DFT results

When Ga on Zr's site next to Ge on Zr's site in monoclinic ZrO2 [P21/c] (charge 0, spin 1/2, about C1 symmetry, nucleus: Zr with 7 O at 2.04 to 2.37 Å, 4.83 Å from the atom with the most spin) is calculated with HSE06 (remark: a lower, rearranged state exists), the quadrupole coupling eQVzz/h of ⁹¹Zr is -34.1 MHz, the field-gradient asymmetry η is 0.44 and the net spin on the atom (in its Voronoi cell) is 0.000 electrons.

We ran DD-PBE0 on HSE06 geometries on the Ta(Hf)-V(O) associate in HfZrO4 (hafnium zirconium oxide) [Pc, monoclinic] (polar orthorhombic phase, Hf and Zr in alternate (001) planes, charge -2, spin 1/2, on the O site with 1 Hf and 2 Zr at a mean 2.11 Å, about C1 symmetry, nucleus: Zr with 6 O at 2.16 to 2.46 Å and 1 Ta at 2.83 Å, 2.83 Å from the atom with the most spin) (remark: not checked against measurements) and found that its quadrupole coupling eQVzz/h of ⁹¹Zr is -47.3 MHz.